formula; symmetry; method; lowest Γ-point phonon frequency excluding acoustic modes (imaginary reported as negative) [cm-1]
CoNi3GeSi3; Pm; PET-OMat-S (machine-learned potential); 136.9
GdIn4; P2_1/m; GGA-PBEsol; 32.06
Pt3PdNi4; Pmm2; PET-OMat-S (machine-learned potential); 47.94
GdNiSn4Ge2; R-3m; MACE-MPA-0 (machine-learned potential); 50.22